| compound | space group | system | method | N(E) within ~0.4 eV of E_F [states/eV per atom] |
|---|---|---|---|---|
| Hf2CN | P4/mmm | - | r2SCAN | 0.198 |
| tantalum metal (Ta) | Im-3m | - | PBE | 1.323 |
| CoNiGeSi3 | R3m | Pt substituting for Ni, 1 in 4 | PBE | 0.242 |
| Ni₂Al₅ | P6₃/mmc | - | PBEsol | 0.355 |